| crystal | case | theory | remark | shortest non-bonded adsorbate H to surface Ge distance [Å] |
|---|---|---|---|---|
| HNMe2 adsorbed on Ge(100)-(2×1), with one H on each dimer atom | coverage 0.78 per nm², intact | r2SCAN+rVV10 | - | 3.03 |
| SiH3(NEt2) adsorbed on Si0.5Ge0.5(100)-(2×1), with one H on each dimer atom | coverage 0.82 per nm², intact | r2SCAN+rVV10 | one random arrangement of the alloy | 3.08 |